First-principles data

With DFT (r2SCAN), we obtain for Be migration by the vacancy mechanism in RuAl (Pm-3m) (on Ru's site, paired with a vacancy of Ru) (remark: not checked against measurements; an upper bound; activation energies built on it missed their lab check) a 3D migration barrier of 2.39 eV and a highest transition-state energy among the impurity hops, referenced to the ground-state impurity–vacancy complex of 2.05 eV.

Calculations on lanthanum diffusion by exchange with a vacancy in Cu (Fm3̄m) (substitutional on the Cu site, paired with V_Cu) with DFT (r2SCAN) (remark: not checked against measurements) yield a 3D migration barrier of 1.33 eV, a highest transition-state energy among the impurity hops, referenced to the ground-state impurity–vacancy complex of 1.33 eV and an Eb(solute–vacancy), with Eb > 0 for attraction of 1.38 eV.

Calculations on Hf migration by the interstitial mechanism in zinc-blende InP (F-43m) (path: the lowest for long-range travel, charge +4) with DFT-PBEsol yield a migration energy ΔEm of 2.37 eV.

Calculations on Geᵢ migration in ZrB₂ (P6/mmm) with PBEsol on r2SCAN geometries (remark: not checked against measurements) yield an in-plane migration barrier, (001) plane of 4.72 eV and an upper limit on the migration energy for diffusion in all three dimensions of 4.87 eV.

With PBEsol on r2SCAN geometries, we obtain for Ptᵢ migration in NiSi₂ (Fm3̄m) (remark: not checked against measurements) a 3D migration barrier of 2.26 eV and a solution energy at the highest saddle point, relative to bulk Pt of 3.04 eV.

Calculations on In migration by the vacancy mechanism in RhSi (Pnma) (on Si's site, paired with a vacancy of Si, axes b < a < c) with PBEsol on r2SCAN geometries (remark: not checked against measurements; activation energies built on it missed their lab check) yield an energy barrier for migration parallel to [010] of 1.31 eV, an upper limit on the migration energy for diffusion in all three dimensions of 2.57 eV and a highest transition-state energy among the impurity hops, referenced to the ground-state impurity–vacancy complex of 0.65 eV.

Calculations on Inᵢ migration in Ta₂AlC (P6₃/mmc) with PBEsol on r2SCAN geometries (remark: not checked against measurements; may be too low, as another hop didn't converge) yield an in-plane migration barrier, (001) plane of 0.14 eV, an upper limit on the migration energy for diffusion in all three dimensions of 8.87 eV and a solution energy at the highest saddle point, relative to bulk In of 2.86 eV.

With optB86b-vdW on r2SCAN geometries, we obtain for Rhᵢ migration in TaN (P6̄m2) (remark: not checked against measurements) an in-plane migration barrier, (001) plane of 2.35 eV, an upper limit on the migration energy for diffusion in all three dimensions of 3.79 eV and a solution energy at the highest saddle point, relative to bulk Rh of 13.19 eV.

Calculations on interstitial vanadium diffusion in MoN (Pnma) (axes b < c < a) with DFT (r2SCAN) (remark: not checked against measurements; the perfect host can distort, which makes this less sure) yield an energy barrier for migration parallel to [010] of 2.79 eV, an in-plane migration barrier, (001) plane of 3.01 eV, a 3D migration barrier of 3.19 eV and a solution energy at the highest saddle point, relative to bulk V of 7.64 eV.

Calculations on Nbᵢ migration in CoSi₂ (Fm3̄m) with PBEsol on r2SCAN geometries (remark: not checked against measurements) yield a 3D migration barrier of 2.59 eV and a solution energy at the highest saddle point, relative to bulk Nb of 2.76 eV.

With RPBE on r2SCAN geometries, we obtain for sodium diffusion by exchange with a vacancy in ScAl (Pm3̄m) (substitutional on the Sc site, paired with V_Sc) (remark: not checked against measurements; the whole cell distorts, so it may depend on the cell's size; an upper bound; activation energies built on it missed their lab check) a 3D migration barrier of 1.50 eV and a highest transition-state energy among the impurity hops, referenced to the ground-state impurity–vacancy complex of 1.01 eV.

Calculations on Li migration by the vacancy mechanism in Ta2C (P-3m1) (on Ta's site, paired with a vacancy of Ta) with PBEsol on r2SCAN geometries (remark: not checked against measurements; activation energies built on it missed their lab check) yield an in-plane migration barrier, (001) plane of 3.65 eV, an upper limit on the migration energy for diffusion in all three dimensions of 6.00 eV and a highest transition-state energy among the impurity hops, referenced to the ground-state impurity–vacancy complex of 2.37 eV.

With DFT (r2SCAN), we obtain for Cdᵢ migration in TiAlN₂ (I4₁/amd) (atomically ordered alloy) (remark: not checked against measurements; a lower, disordered structure isn't counted) an energy barrier for migration parallel to [100] of 2.00 eV, a 3D migration barrier of 2.59 eV and a solution energy at the highest saddle point, relative to bulk Cd of 14.49 eV.

With PBEsol on r2SCAN geometries, we obtain for Fe migration by the vacancy mechanism in Os (P63/mmc) (on Os's site, paired with a vacancy of Os) (remark: not checked against measurements) an in-plane migration barrier, (001) plane of 2.83 eV, an upper limit on the migration energy for diffusion in all three dimensions of 2.92 eV, a highest transition-state energy among the impurity hops, referenced to the ground-state impurity–vacancy complex of 1.84 eV and an Eb(solute–vacancy), with Eb > 0 for attraction of -0.07 eV.

Calculations on diffusion of the interstitial O in bulk Pnma NiSi with rev-vdW-DF2 (remark: the same calculation in r2SCAN missed its lab check; some host atoms leave their sites in the lowest form) yield an activation barrier for migration of 0.48 eV.

With RPBE on r2SCAN geometries, we obtain for lithium diffusion by exchange with a vacancy in OsAl (Pm3̄m) (substitutional on the Al site, paired with V_Al) (remark: not checked against measurements; a lower, disordered structure isn't counted; a lower path may be missing; activation energies built on it missed their lab check) a 3D migration barrier of 3.13 eV and a highest transition-state energy among the impurity hops, referenced to the ground-state impurity–vacancy complex of 3.13 eV.

With DFT (r2SCAN), we obtain for diffusion of the pair of substitutional Ti and a vacancy on Ni sites along the Σ5 (210)[001] symmetric tilt grain boundary in CsCl-type NiAl (remark: not checked against measurements; the defect's lowest form includes an antisite, and might come apart; a path might leave an antisite behind; a lower path may exist) a migration activation energy Ea,m parallel to [001] of 2.28 eV, a migration activation energy Ea,m parallel to [12̄0] of 3.10 eV, a migration barrier along the easiest direction, referenced to bulk of -0.59 eV and a migration barrier in the easiest direction minus the bulk's, plus the segregation energy of -2.05 eV.

With DFT (r2SCAN), we obtain for Ta migration by the interstitial mechanism in Nb4N3 (I4/mmm) (remark: not checked against measurements) an in-plane migration barrier, (001) plane of 1.20 eV, an upper limit on the migration energy for diffusion in all three dimensions of 2.69 eV, a solution energy at the highest saddle point, relative to bulk Ta of 8.95 eV, a true interstitial energy above the ground-state configuration on a host lattice site of 0.26 eV and an Em for the direct interstitial mechanism, solute never residing on a host site of 2.43 eV.

Calculations on Niᵢ migration in cubic BAs (path: the lowest for long-range travel, charge 0) with hybrid DFT (HSE06) (remark: not checked against measurements) yield a migration energy ΔEm of 1.09 eV, a pressure derivative of the migration barrier, dE_m/dP of 1.1 Å^3, a slope of migration energy vs. tensile biaxial strain in the (001) plane of -15 meV/%, a (∂Em/∂ε)_min over orientations, uniaxial stress along [110], tension positive of -8 meV/% and a highest change in migration barrier per unit tensile strain over all orientations, uniaxial stress along [110] of -8 meV/%.

Calculations on vacancy-mediated sulfur diffusion on the oxygen sublattice in wurtzite BeO (P6₃mc) (path: the lowest for long-range travel within one plane, charge +2) with hybrid DFT (HSE06) (remark: not checked against measurements) yield a migration energy ΔEm of 2.56 eV.

Calculations on iridium diffusion by exchange with a vacancy in TiSi (Pnma) (on the Si site, paired with a V_Si, axes b < c < a) with PBEsol on r2SCAN geometries (remark: not checked against measurements; an upper bound; activation energies built on it missed their lab check) yield an energy barrier for migration parallel to [010] of 2.76 eV, an upper limit on the migration energy for diffusion in all three dimensions of 3.14 eV and a highest transition-state energy among the impurity hops, referenced to the ground-state impurity–vacancy complex of 2.72 eV.

With PBEsol on r2SCAN geometries, we obtain for Znᵢ migration in Ta₄N₃ (I4/mmm) (vacancy-ordered rock-salt structure) (remark: not checked against measurements; a lower path may be missing) an in-plane migration barrier, (001) plane of 4.32 eV, an upper limit on the migration energy for diffusion in all three dimensions of 4.88 eV and a solution energy at the highest saddle point, relative to bulk Zn of 8.46 eV.

With PBEsol on r2SCAN geometries, we obtain for gallium diffusion by exchange with a vacancy in Ti₂N (P4₂/mnm) (substitutional on the Ti site, paired with V_Ti) (remark: not checked against measurements; activation energies built on it missed their lab check) an energy barrier for migration parallel to [001] of 2.31 eV, an upper limit on the migration energy for diffusion in all three dimensions of 2.42 eV and a highest transition-state energy among the impurity hops, referenced to the ground-state impurity–vacancy complex of 2.31 eV.

With optB86b-vdW on r2SCAN geometries, we obtain for Tiᵢ migration in NbN (P6̄m2) (remark: not checked against measurements; a lower path may be missing) an energy barrier for migration parallel to [001] of 1.39 eV, an upper limit on the migration energy for diffusion in all three dimensions of 1.70 eV and a solution energy at the highest saddle point, relative to bulk Ti of 10.79 eV.